Calculated properties

At the DFT (PBEsol) level, Hf3NbCN2 (100) (space group I4mm) (11.2 Å film) shows an E_surf of 1.78 J/m2.
According to DFT (r2SCAN), Sn3AsTe2 (110) (space group I4/mmm) (9.1 Å film) has an E_surf of 0.25 J/m2.
At the DFT (r2SCAN) level, SrAuAg2 (11-20) (space group R3m) (9.3 Å film) shows an E_surf of 0.78 J/m2.
At the WC level, Ag2Te3S (010) (space group Cc) (6.0 Å film) (remark: doubtful: it includes the strain energy of another functional's geometry) shows an E_surf of 0.41 J/m2.
At the r2SCAN+D3(BJ)-ATM level, double perovskite Ca2ScOsO6 (010) (5.6 Å film) (remark: not the ground state; doubtful: it includes the strain energy of another functional's geometry) shows an E_surf of 1.70 J/m2.
At the DFT (LDA) level, MgSe2 (001) (space group C2/m) (9.7 Å film) shows an E_surf of 0.59 J/m2.
According to hybrid DFT (HSE06), BaSr3Zn2 (110) (space group P4mm) (8.3 Å film) (remark: doubtful: it includes the strain energy of another functional's geometry) has an E_surf of 0.43 J/m2.
According to DFT (r2SCAN), WSnF5 (100) (space group C2/c) (8.4 Å film) has an E_surf of -0.16 J/m2.
According to DFT (PBEsol), Sn2Si7C (11-20) (space group R3m) (5.8 Å film) has an E_surf of 1.14 J/m2.
According to PET-OMAD-S (machine-learned potential), LaScPt2Zn (100) (space group I-4m2) (8.1 Å film) has an E_surf of 1.14 J/m2.
According to MACE-MPA-0 (machine-learned potential), CaPtAl (100) (space group P4/nmm) (8.4 Å film) has an E_surf of 0.94 J/m2.
According to hybrid DFT (HSE06), Li2YO6I (11-20) (space group R-3) (10.3 Å film) has an E_surf of 1.43 J/m2.